Calculated properties

According to optB86b-vdW, MoNbZr (Imma) has an electronic DOS in a window of about ±0.2 eV centered on the Fermi energy of 1.049 states/eV per atom.